Computed values

When ordered Mg<sub>0.5</sub>Zn<sub>0.5</sub>SnAs<sub>2</sub> (I-4) is calculated with r2SCAN+rVV10, the magnesium electric field gradient (V<sub>zz</sub>) is -0.05 ×10²¹ V/m², the EFG asymmetry parameter η at the Mg site is 0.00, the Mg quadrupolar coupling magnitude is 0.243 MHz, the Mg NQR frequency ν<sub>NQR</sub> (highest line) is 0.073 MHz, the zinc electric field gradient (V<sub>zz</sub>) is 0.45 ×10²¹ V/m² and the EFG asymmetry parameter η at the Zn site is 0.00.
We ran r2SCAN+rVV10 on Sn(PF<sub>6</sub>)F (P1) and found that its second-order elastic constant C<sub>24</sub> is -10.0 GPa, its second-order elastic constant C<sub>25</sub> is 2.8 GPa, its second-order elastic constant C<sub>26</sub> is 2.2 GPa, its second-order elastic constant C<sub>34</sub> is -3.8 GPa, its second-order elastic constant C<sub>35</sub> is -3.4 GPa and its second-order elastic constant C<sub>36</sub> is 2.5 GPa.